| compound | symmetry | case | method | remark | result |
|---|---|---|---|---|---|
| monoclinic ZrO2 | P21/c | Ge on Zr's site next to Nb on Zr's site, charge 0, spin 1/2, about C1 symmetry, nucleus: Zr with 7 O at 2.05 to 2.28 Å, 3.65 Å from the atom with the most spin | PBEsol on HSE06 geometries | hardly checked against measurements for such a metal; this charge is never the stable one; the isotropic part is numerically unsure by about 3 MHz; the isotropic part lacks core polarization | isotropic ⁹¹Zr HFCC -6.03 MHz |
| CH2CH2NCH2* → CH2CHNCH2* + H* on the Al-terminated Ni2Al3(10-11) surface | - | - | harmonic transition-state theory on rev-vdW-DF2 | this method missed its lab check on barriers | base-10 logarithm of the forward reaction rate constant in s⁻¹ at 200 °C 10.1; base-10 logarithm of the forward reaction rate constant in s⁻¹ at 300 °C 10.6; base-10 logarithm of the forward reaction rate constant in s⁻¹ at 400 °C 10.9; log10 of the reverse reaction rate per site in s⁻¹ at unit coverages and 300 °C 6.8 |
| Cu | Fm-3m | interstitial B paired with Ag substituting for Cu, separated by 2.14 Å, 4 host atoms adjacent to both, 5 Cu around B, 108-site supercell | RPBE on rescaled r2SCAN geometries | not checked against measurements; the lone B has another site of nearly the same energy | binding energy (positive for attraction) -0.283 eV |
| ordered Hf0.5Zr0.5O2 | Pc | W substituting for Hf next to a vacancy on the Hf sublattice, polar orthorhombic phase, Hf and Zr in alternate (001) planes, charge -3, spin 1/2, about C1 symmetry, nucleus: O with 1 W at 2.07 Å, 2 Zr at 2.16 to 2.35 Å and 1 Hf at 2.29 Å, 2.07 Å from the atom with the most spin | DFT-HSE06 | - | smallest-magnitude principal value of the ¹⁷O hyperfine tensor 5.15 MHz; ¹⁷O A-tensor eigenvalue of intermediate magnitude 6.73 MHz; ¹⁷O A-tensor eigenvalue of largest magnitude -8.66 MHz; core contribution to the ¹⁷O Fermi contact term 2.11 MHz |
| thermal ALD of ZrSi2 on Si-terminated ZrSi2(021) (axes c < a < b) from Zr(CH3O)(MeCp)2(CH3), then SiHCl3, then H2 | - | doses: 10 Pa for 2 s then 100 Pa for 10 s then 100 Pa for 10 s, with 5 s purges | a mean-field microkinetic model on r2SCAN+rVV10//rev-vdW-DF2 (worse than guessing on published processes) | this model missed its lab check; the model has no sink for the precursor's carbon, so any that stays limits growth; some by-products' volatility is assumed; saturation is unsure, as dense layers rebuild the surface; no growth of ZrSi2, with solid ZrO2 favoured; that may be false, as this functional puts deposition too far uphill | net per-cycle Si growth at 400 °C -0.15 atoms/nm²; net per-cycle Zr growth at 400 °C -0.076 atoms/nm² |
| a-InZnO (In:Zn = 1:1) | - | In atom (with a share of the trapped electrons; neighbours O at 2.18, 2.21, 2.24 and 2.34 Å; nearest metal Zn at 2.72 Å; 3.32 Å from the defect) at interstitial H (charge -1; as a hydroxyl; nearest metals Zn at 2.5 Å, Zn at 2.6 Å, Zn at 2.7 Å, In at 2.9 Å and Zn at 3.2 Å) | HSE06 on r2SCAN geometries | such values missed their lab check, which had only other elements; a learned potential made the glass; it may ionize in a larger cell; metals trap two of the electrons, and in HSE06 such forms are almost never as stable as charge +1 | ¹¹⁵In C_Q -154 MHz; EFG asymmetry parameter η 0.76 |
| Ge3N4 | P63/m | β-Si3N4 type, pure shear stress on the (01-10) plane in the [0001] direction | DFT-PBEsol | not checked against measurements | engineering shear strain γm corresponding to the stress maximum 20.2 % |
| reaction MoBr4(g) + Si2Cl6(g) → Mo(SiCl3)Br3(g) + SiBrCl3(g) | - | - | ωB97X-D3(BJ) | - | ΔS‡(298 K, 1 bar) from separated reactants on the triplet surface -200.1 J/(mol K); ZPE correction to ΔH‡ (triplet surface, relative to separated reactants) 2.6 kJ/mol |
| monoclinic HfO2 | P21/c | Ca substituting for Hf next to F at an interstitial site, N↑ − N↓ equivalent to 1 μB at q = -2 and 0 μB at q = -3, higher-lying local minimum at q = -3 | HISS | one charge is never the lowest (negative U); this method missed its lab check | (3-/2-) CTL above the VBM 2.87 eV; (3-/2-) CTL below the CBM 3.71 eV |
| amorphous mixed oxide of indium, gallium and zinc in the atomic proportions 2:3:1 | - | Zn atom (neighbours O at 1.92, 1.99, 2.05 and 2.45 Å; H at 1.72 Å; nearest metal Ga at 2.99 Å; 1.72 Å from the defect) at an O vacancy holding one H (charge 0; as H on metal; the missing O was bonded to 2 In, 1 Ga and 1 Zn; nearest metals In at 2.0 Å, Zn at 2.2 Å, Ga at 2.4 Å, In at 2.9 Å and Ga at 3.5 Å) | DFT-r2SCAN | a learned potential made the glass; it may ionize in a larger cell; this form is never the stable one in HSE06 | s-orbital spin population in the atom's PAW sphere 0.003 electrons; l = 1 projected spin population in the atom's PAW augmentation sphere 0.005 electrons; d-projected spin population within the atomic PAW sphere 0.006 electrons |
| wurtzite GaN | P63mc | B on Ga's site next to O on N's site, charge +1, Cs symmetry, local vibrational mode: the 8th highest of 10, in a phonon gap | DFT-r2SCAN | - | mode kinetic energy fraction on the defect B 0.28; normalized kinetic energy distribution (KED) weight in the mode for a neighboring N atom 1.54 Å away from the defect's B 0.18; kinetic energy distribution (KED) fraction for the more strongly contributing of 2 N atoms located 1.53 Å from the defect B 0.17; proportion of the vibrational mode's kinetic energy carried by an N neighbour 1.53 Å away from the B of the defect (lesser share of 2 such neighbours) 0.16; polar angle θ of the displacement relative to c (defect B) 45 deg |
| dangling bond on an N atom bonded to two Si, near the Si3N4–Si(001) interface | - | Si side of interface 1, d = 0.6 Å | DFT-r2SCAN | one site in one model; shallow levels aren't counted | equilibrium trap charge state with EF at Ev of Si 0.00 e; thermodynamically stable charge state for EF at the Si CBM -1 e |
| BAs (space group F-43m) doped with 5.7×10²⁰ cm⁻³ Si occupying 1.56% of the B sublattice | - | regularly spaced neutral dopants, constrained to the pristine r2SCAN cell, no SO coupling | DFT-r2SCAN | not checked against measurements | band velocity at the Fermi surface normalized to the undoped band's (corrected for the dopant array's band folding) 0.99; band-unfolding weight on the Fermi surface 95 %; proportion of the band's wavefunction weight on Si sites at E = EF 3.0 %; contribution of the replaced host atom to the band at the Fermi surface before doping 0.7 % |
| zinc-blende BP | F-43m | La substituting for B, spin-1/2 defect with net charge +1, La in an off-center position | DFT-PBEsol | rough, as its electronic state depends on the k-points; sensitive to a small gap between the defect's levels | La–P bond-stretching force constant (closest P atom among the neighbours of La and of its original site) 11.7 eV/Å²; spring constant for stretching between lanthanum and the 2nd closest phosphorus atom adjacent to it or to its initial position 10.3 eV/Å²; k_stretch(La–P) for the 3rd closest P to La among those adjacent to it or to its initial site 11.1 eV/Å²; La–B bond-stretching force constant (closest B atom among the neighbours of La and of its original site) 4.0 eV/Å²; spring constant for stretching between lanthanum and the 2nd closest boron atom adjacent to it or to its initial position 3.4 eV/Å²; longitudinal spring constant between lanthanum and its 4th nearest phosphorus atom among the neighbors of its relaxed and initial positions 7.6 eV/Å² |
| SnF4(001) | - | reaction Sn* + 4 F* + 4 SiI4(g) → Sn vacancy + SnI4(g) + 4 SiFI3(g) at a top Sn atom (originally bonded to 6 F), 1.65 nm² cell | RPBE//r2SCAN+rVV10 | r2SCAN+rVV10 missed its lab check on which materials etch | overall reaction energy, normalised to the number of atoms removed -2.89 eV |
| zinc-blende SiGe | F-43m | B on Ge's site next to P on Ge's site, an ordered alloy, charge 0, Cs symmetry, atom: the defect's P, with 4 Si as neighbours | DFT-r2SCAN | - | largest eigenvalue of the on-site force-constant matrix (all other atoms held fixed) 11.8 eV/Å²; on-site force constant along the intermediate principal axis (all other atoms fixed) 11.3 eV/Å²; self-force constant along the softest principal axis with the rest of the lattice frozen 10.1 eV/Å² |
| interstitial H near the a-HfO2/a-In2O3 interface | - | depth of 0.6 Å in amorphous In2O3 from interface 1, 1 O neighbor(s) in charge state +1, 2 Hf and 1 In neighbor(s) in charge state -1, EF = E_VBM of a-In2O3, referenced to molecular H2 | HISS | one site in one model; its depth differs with its charge; not checked against measurements | ΔEf, charge state +1 -3.62 eV |
| reaction Hf(N(CH3)2)2Cp(NH)* → Hf(N(CH3)2)Cp(NH)* + N(CH3)2* on Hf/N-terminated HfN(100) | - | - | optB88-vdW//rev-vdW-DF2 | this method puts whole depositions too far uphill | ΔEr (each adsorbed species calculated separately) -0.15 eV |
| aqueous cleavage of the Si-P bond of Si(OH)3-PH2 (a cluster model of phosphorus-doped silicon) by F⁻ | - | 3 added explicit waters, c(etchant) = 1 mol/L, along the associative path | DLPNO-CCSD(T)/CBS//B3LYP-D4 plus ωB97M-V/SMD solvation | this method missed its lab check | ΔGPC relative to isolated reactants (T = 25 °C) -54.4 kJ/mol |
| gaseous Sn(iPr)(NMe2)2 | - | name: bis(dimethylamido)(isopropyl)tin | binary-encounter-Bethe (BEB) theory on G0W0 levels//ωB97X-D3(BJ) | not checked against measurements | rate coefficient for ionization by electron impact (Maxwell–Boltzmann distribution, k_BT_e = 2 eV) 1.6e-15 m³/s; rate coefficient for ionization by electron impact (Maxwell–Boltzmann distribution, k_BT_e = 3 eV) 9.5e-15 m³/s; rate coefficient for ionization by electron impact (Maxwell–Boltzmann distribution, k_BT_e = 5 eV) 5.1e-14 m³/s; rate coefficient for ionization by electron impact (Maxwell–Boltzmann distribution, k_BT_e = 10 eV) 2.4e-13 m³/s |
| pristine (101) facet of anatase TiO2 | - | C atom (in C3H7O; bonded to 3 H and C; one of 2 alike) of the adsorbed product of the step Ti(OiPr)4 → Ti(OiPr)3* + OiPr*, 0.86 nm⁻² coverage | PBEsol ΔSCF on r2SCAN+rVV10 geometries | its lab check passed, but had no case like this; the product may have lower forms | binding energy Eb of the carbon 1s level with respect to the vacuum level of the surface without adsorbates (calibrated to one measured line) 290.17 eV |
| a-SiO2 (4.1 OH/nm²) | - | reaction O-H* + O-GaCl2* → (O)2GaCl* + HCl (later ligand exchange; following O-H* + GaCl3 → O-GaCl2* + HCl; the grafted Ga is bonded to one O and one OH of the surface), simulation box cross-sectional area: 1.45 nm2 | transition-state theory on rev-vdW-DF2//r2SCAN+rVV10 | r2SCAN+rVV10 missed its lab check on barriers; one patch of a glass that a learned potential made; the products lie above the transition state | log₁₀(k/s⁻¹) for barrier crossing at 100 °C -3.9; log₁₀(k/s⁻¹) for barrier crossing at 200 °C -0.2; log₁₀(k/s⁻¹) for barrier crossing at 300 °C 2.2; log₁₀(k/s⁻¹) for barrier crossing at 400 °C 3.8 |
| Ga2O3 (amorphous) | - | O atom (bonded to 3 Ga; 3.60 Å from the defect) at an O vacancy holding one H (charge +1; as H on metal; the missing O was bonded to 3 Ga; nearest metals Ga at 1.9 Å, Ga at 2.1 Å, Ga at 2.1 Å, Ga at 3.0 Å and Ga at 3.2 Å) | LAK on r2SCAN geometries | such values missed their lab check; a learned potential made the glass | ¹⁷O quadrupole coupling constant (C_Q) 4.25 MHz |
| amorphous mixed oxide of indium, gallium and zinc in the atomic proportions 1:3:2 | - | interstitial H (charge 0; as H on metal; nearest metals Zn at 1.7 Å, Ga at 2.8 Å, Ga at 2.8 Å, Zn at 3.0 Å and Zn at 3.1 Å) | DFT-HSE06 | not checked against measurements; a learned potential made the glass; the structure isn't a minimum in HSE06 | −U/2 with U = E(q+1) + E(q−1) − 2E(q), positive if this form is never stable, counting only the hydride at -1 1.80 eV |